Computed values

formula  case  method  remark  shift of the vacuum level from the unmodified surface (against the potential deep in the slab) [eV]
initially bare α-quartz SiO2(0001), closed by siloxane bridges, after replacing 3.5 O per nm² by 2 F each  1.44 nm² cell  r²SCAN+rVV10  a rebuilt layer, which a real surface needn't reach  0.54
(2×1) Si(100) with H on every dimer atom, one each, after 5.1 nm⁻² of the H is displaced by Cl  1.18 nm² cell  rev-vdW-DF2//r²SCAN+rVV10  r2SCAN+rVV10 missed its lab check on level shifts  0.86
AlN(10-10) slab, initially bare, with F surface coverage of 4.3 atoms per square nanometre  0.93 nm² cell  HSE06//r²SCAN+rVV10  a rebuilt layer, which a real surface needn't reach  1.90
monoclinic HfO2(-111) bearing 2.3 terminal and 2.3 bridging OH groups per nm², after uptake of 6.1 HCl per nm²  1.31 nm² cell  r²SCAN+rVV10  -  1.29